Calculated properties

DFT-r2SCAN predicts that the Ag_Al defect in rhombohedral LaAlO3 (remark: the spin is unsure) has a local magnetic moment on the Ag atom in charge state 0, within its PAW sphere of 0.81 μ_B and a local magnetic moment on the Ag atom in charge state -1, within its PAW sphere of 0.50 μ_B.